{"formula": "ZnTa₂₇WSi₈N₄₀", "sg": "R3m, #160", "xc": "r2SCAN", "remark": "with most of the surface rearranged", "mean surface energy of the equilibrium shape [J/m²]": 0.40, "share of the equilibrium shape on its main form of face [%]": 91, "flatness of the equilibrium shape": 17.72, "elongation of the equilibrium shape": 1, "sphericity of the equilibrium shape": 0.32}
{"formula": "Rb3Al2H3F6", "sg": "P63/m", "xc": "HSE06", "calculated least direct gap [eV]": 5.11}